Computed values

crystal  symmetry  system  method  remark  result
4H-SiC  -  nickel replacing silicon, 4H polytype, charge -1, spin 3/2, on the hexagonal site of Si, about C3v symmetry, nucleus: Ni with 4 C at 1.97 to 1.99 Å, part of the defect and with the most spin  PBEsol on HSE06 geometries  -  spin density integrated over the atom's Voronoi cell 1.381 electrons
CCH₂CHC on Ru(0001)  -  -  optB88-vdW//rev-vdW-DF2  the same calculation in rev-vdW-DF2 missed its lab check  formation energy ΔEf with respect to gaseous CH₄ and H₂ 3.32 eV
wurtzite GaN  P63mc  Ge on N's site, charge 0, spin 1/2, about C1 symmetry, nucleus: Ga with 3 N at 1.91 to 1.93 Å and 1 Ge at 2.33 Å, 2.33 Å from the atom with the most spin  r2SCAN on HSE06 geometries  -  ⁶⁹Ga quadrupole coupling constant 31.2 MHz; spin density integrated over the atom's Voronoi cell 0.145 electrons
reaction Ti(CH3CH(CH3)O)2(NH)* + H* → Ti(CH3CH(CH3)O)(NH)* + CH3CH(CH3)OH* on N/Ti-terminated TiN(100)  -  -  rev-vdW-DF2  the saddle is only one stage's, and another may be higher; DFT didn't follow the whole path  r(Ti···O) of the scissile bond in the transition structure 3.35 Å; O-H separation at the saddle point for the nascent bond 1.01 Å; modulus of the imaginary harmonic frequency of the transition structure on a rigid slab 36 1/cm; Q_ads^TS (Bader, net) -0.46 e; zero-point energy contribution to the forward activation barrier 0.15 eV
V_O in a-In-Ga-Zn-O (In:Ga:Zn = 10:1:1)  -  realization no. 7 of the 177-atom cell  DFT-HSE06  a learned potential made the glass; not checked against measurements; the highest saddle's energy is only estimated; corrected for the glass's own relaxation  long-range migration barrier from the lowest-energy site, charge state +2 1.16 eV
SiHN(C(CH₃)(NCH₃))(CH₃)* → SiN(C(CH₃)(NCH₃))(CH₃)* + H* on the Rh(111) surface  -  -  rev-vdW-DF2  not checked against measurements  ΔrE for separately adsorbed species -0.19 eV
alpha-quartz SiO2  P3221  Ag on Si's site  DFT-r2SCAN  -  d_min(Ag–O), q = +2 2.00 Å; off-centre displacement of the Ag atom at charge +2 1.92 Å; d_min(Ag–O), q = 0 1.92 Å; off-centre displacement of the Ag atom at charge 0 0.56 Å; d_min(Ag–O), q = -1 1.92 Å; off-centre displacement of the Ag atom at charge -1 0.67 Å
reaction Al(CH3CH(CH2)CH3)2* + Ti(N(CH3)2)2Cl2* → Al(CH3CH(CH2)CH3)2Cl* + Ti(N(CH3)2)2Cl* on Al-terminated γ-TiAl(110)  -  -  r2SCAN+rVV10//rev-vdW-DF2  the same calculation in rev-vdW-DF2 missed its lab check; the slab's lower magnetic state isn't used  ΔE‡ from the separately adsorbed reactants 0.61 eV
amorphous In-Ga-Zn oxide (In:Ga:Zn = 4:2:3)  -  In atom (bonded to 5 O; to 6 O without the defect; 2.47 Å from the defect) at an O vacancy holding one H (charge +1; as H on metal; the missing O was bonded to 1 In, 1 Ga and 2 Zn; nearest metals Ga at 1.7 Å, Zn at 2.1 Å, In at 2.5 Å, Zn at 2.8 Å and Zn at 3.5 Å)  HSE06 on r2SCAN geometries  such values missed their lab check, which had only other elements; a learned potential made the glass; the sign means little, as η is near 1  nuclear quadrupole interaction constant C_Q(¹¹⁵In) -294 MHz
surface decomposition of SiBr₃I* to SiBr₃* + I* on the Si termination of TiSi₂(111) in the C54 phase  -  -  harmonic transition-state theory on r2SCAN+rVV10//rev-vdW-DF2  the same calculation in rev-vdW-DF2 missed its lab check on barriers  log10 of the forward rate coefficient in s⁻¹ at 200 °C 10.1; log10 of the forward rate coefficient in s⁻¹ at 300 °C 10.5; log10 of the forward rate coefficient in s⁻¹ at 400 °C 10.8; log₁₀(k_−1/s⁻¹), reverse step, per site with θ = 1 for each reacting adsorbate, T = 300 °C -0.2; base-10 logarithm of the reactive sticking coefficient at 300 °C -2.6
low-density a-InGaZnO₄ model with ρ = 4.75 g·cm⁻³  -  O atom (bonded to 2 In and 2 Zn; 2.79 Å from the defect) at an O vacancy holding one H (charge -1; as H on metal; the missing O was bonded to 2 In and 1 Ga; nearest metals Ga at 1.7 Å, In at 1.9 Å, Ga at 3.3 Å, Zn at 3.6 Å and In at 3.7 Å)  HSE06 on r2SCAN geometries  such values missed their lab check; a learned potential made the glass; it may ionize in a larger cell; metals trap two of the electrons, and in HSE06 such forms are almost never as stable as charge +1; the sign means little, as η is near 1  ¹⁷O C_Q -2.86 MHz
the gas-phase ligand exchange Cu(iPr-amd) + AlH(CH3)2 → CuH + Al(iPr-amd)(CH3)2  -  iPr-amd: N,N'-diisopropylacetamidinate  r2SCAN-D4//ωB97X-D3(BJ)  not checked against measurements  H(TS) − ΣH(isolated starting reactants) at 298 K for step 2 of 2 on the singlet path -259.0 kJ mol⁻¹
In–N bond cleavage in InCl₂(H₂O)-NH₂ (a cluster model of InN) by HBr in aqueous solution  -  route starting with metal binding of the new group, in 1 M pre-associated etchant with 3 extra explicit solvent waters  LC-ωPBE-D3(BJ)/SMD//B3LYP-D4  this method missed its lab check; includes the metal's uptake of water; the metal may hold too few waters  Gibbs free energy of the reactant complex relative to the separated reactants at 25 °C -51.2 kJ mol⁻¹; relative Gibbs energy ΔG of the intermediate (bond uncleaved, incoming non-water group bound to the metal, 25 °C, separated reactants as zero) -58.0 kJ mol⁻¹; Gibbs free energy of TS2 (In–N bond cleavage) relative to the separated reactants at 25 °C -5.7 kJ mol⁻¹; G(product complex) − G(separated reactants) at 25 °C -40.7 kJ mol⁻¹
C at the Σ5 (310)[001] symmetric tilt grain boundary in fcc Ir  -  interstitial, 4.28 solute atoms per nm²  LAK + Landauer transport  the same calculation in r2SCAN missed its lab check on pure metals' clean boundaries; the functionals differ widely on the added resistance; may not be converged  excess specific resistance relative to the clean boundary 0.078 fΩ m²; resistance–area product (RA) 0.897 fΩ m²; average reflection probability R 64.4 %; area-normalised Landauer conductance, G/A 0.7175 ×10¹⁵ S/m²
Ge(100)-2×1 saturated with one OH and one H per dimer (OH groups aligned on one side of the row)  -  band of the Ge-H stretch of GeH bonded to three Ge (one mode per cell) at the reacting site before the step O-H* + Hf(NMe2)4 → O-Hf(NMe2)3* + HNMe2, A_cell = 1.3 nm²  DFT-PBEsol  -  average length of the stretching bonds 1.548 Å
beta-Si₃N₄  -  arsenic replacing nitrogen, N(6h) site, q = +2, off-site As resembling an interstitial-vacancy pair, phonon-electron scattering neglected, directionally averaged  PBEsol (partly with r2SCAN force constants) + T-matrix and Boltzmann transport  the same calculation in r2SCAN missed its lab check on dopants that give free carriers; the defect's scattering is probably a little low; rough, as it's largely extrapolated to long waves; this method makes the pure crystal's conductivity far too high  lattice part of the thermal conductivity at room temperature with 1 × 10²¹ defects per cm³ 15.4 W/m·K
reaction CH3* → CH2* + H* on Al-terminated θ-CuAl2(001) precovered with 4.1 CH3 per nm²  -  lateral cell area: 1.46 nm²  rev-vdW-DF2  not checked against measurements; the surface itself rearranges  ΔrE for separately adsorbed species -0.18 eV
[TaOCl₂(OH)₃]2− in water  -  distorted octahedral structure, 2S + 1 = 1  ωB97M-V/SMD//B3LYP-D4 with no outer waters  -  lowest Ta–Cl Wiberg bond index 0.28; maximum Ta–Cl Wiberg bond index 0.51; Wiberg index of the tantalum–oxo bond 1.67; bond order between tantalum and coordinated OH⁻ from Wiberg analysis 0.74
the gas-phase reaction MgEt2 + H2O → MgEt(OH) + C2H6  -  -  r2SCAN-D4//PBE0-D3(BJ)  not checked against measurements; the reactants first form a complex; the barrier from the reactants' complex may be much higher  apparent enthalpy barrier of the single step at 298 K, relative to infinitely separated reactants -55.5 kJ mol⁻¹
surface reaction N(CH₃)₂_ads → CH₃NCH₂_ads + H_ads on single-crystal Mo(111)  -  -  RPBE//rev-vdW-DF2  not checked against measurements  ΔrE for separately adsorbed species -0.24 eV
elementary step Rh(CH₃)(CO)₂* → Rh(CO)₂* + CH₃* on RhAl(110) with mixed Al/Rh termination  -  -  harmonic transition-state theory on r2SCAN+rVV10//rev-vdW-DF2  the same calculation in rev-vdW-DF2 missed its lab check on barriers  log10 of the forward rate coefficient in s⁻¹ at 200 °C 8.4; log10 of the forward rate coefficient in s⁻¹ at 300 °C 9.1; log10 of the forward rate coefficient in s⁻¹ at 400 °C 9.5; log₁₀(k_−1/s⁻¹), reverse step, per site with θ = 1 for each reacting adsorbate, T = 300 °C 4.7
CHCCHCO on Co(0001)  -  -  rev-vdW-DF2  this method missed its lab check  adsorption energy (negative values indicate binding) -3.93 eV; ΔEf (vs. CH₄(g), H₂O(g), H₂(g)) 4.65 eV
Si-N bond breaking by H2O (H₃PO₄-assisted, aqueous, Si3N4 cluster model Si(NH₂)₃-N(SiH₃)₂)  -  3 additional explicit water molecules, 1 M etchant, associative pathway, not the lowest path found  ωB97M-V/SMD//B3LYP-D4  this method missed its lab check; ωB97M-V's Si-N barriers are far below those from measured etch rates  ΔG‡ at 25 °C (maximum rise in G from the reactants or any prior minimum) 96.2 kJ mol⁻¹
gas-phase dissociative ionization e⁻ + SiH2(NHMe2) → SiH(NHMe2) + H⁺ + 2 e⁻  -  -  r2SCAN-D4//ωB97X-D3(BJ)  not checked against measurements  thermochemical threshold Eth(0 K) 16.80 eV